Computed values

| Crystal | Space group | Method | Vibrational free energy at 50 K [meV per atom] | Vibrational free energy at 100 K [meV per atom] | Vibrational free energy at 200 K [meV per atom] | Vibrational free energy at 298 K [meV per atom] | Vibrational free energy at 600 K [meV per atom] | Vibrational free energy at 1000 K [meV per atom] |
|---|---|---|---|---|---|---|---|---|
| Rb<sub>2</sub>Zn(H<sub>2</sub>P<sub>2</sub>O<sub>7</sub>)<sub>2</sub>·2H<sub>2</sub>O | P-1 | r2SCAN meta-GGA | 142 | 140 | 131 | 117 | 46 | -93 |
| CsPdF<sub>3</sub> | Pm-3m | r2SCAN meta-GGA | 35 | 31 | 13 | -15 | -144 | -374 |
| Cd2Os2O7 | Fd-3m | r2SCAN meta-GGA | 61 | 59 | 48 | 28 | -68 | -252 |
| CdS<sub>2</sub>O<sub>3</sub>·2H<sub>2</sub>O | P2<sub>1</sub>/c | r2SCAN+rVV10 | 154 | 152 | 143 | 127 | 52 | -93 |
| Mg2GeS4 | I-42m | r2SCAN meta-GGA | 44 | 42 | 27 | 3 | -110 | -318 |
| MgFeP<sub>4</sub>O<sub>12</sub> | C2/c | r2SCAN+U | 98 | 97 | 90 | 78 | 8 | -134 |
| Mg2InSbN4 | Pmn21 | r2SCAN meta-GGA | 72 | 71 | 63 | 49 | -30 | -190 |
| Bi<sub>2</sub>MgS<sub>4</sub> | C2/m | r2SCAN meta-GGA | 31 | 27 | 6 | -25 | -162 | -404 |
| Ba<sub>2</sub>CaGa<sub>2</sub>As<sub>4</sub> | C2/m | r2SCAN+rVV10 | 24 | 19 | -5 | -41 | -193 | -454 |
| LaAuOS | Cmme | r2SCAN meta-GGA | 36 | 32 | 12 | -18 | -150 | -385 |
| orthorhombic PdSe<sub>2</sub> | Pbca | r2SCAN+rVV10 | 28 | 24 | 2 | -30 | -173 | -422 |
| CaCuP<sub>4</sub>O<sub>12</sub> | C2/c | r2SCAN meta-GGA | 96 | 94 | 86 | 72 | -1 | -149 |
| BaLa<sub>2</sub>WO<sub>7</sub> | P2<sub>1</sub>/c | r2SCAN meta-GGA | 56 | 54 | 41 | 20 | -81 | -273 |
| YNi3AuB | P6/mmm | r2SCAN meta-GGA | 42 | 39 | 23 | -3 | -123 | -340 |
| Al<sub>3</sub>O<sub>4</sub>F | Cc | r2SCAN meta-GGA | 89 | 88 | 85 | 76 | 17 | -115 |
| Sn(SO3)2 | P21/c | r2SCAN meta-GGA | 81 | 79 | 69 | 53 | -31 | -195 |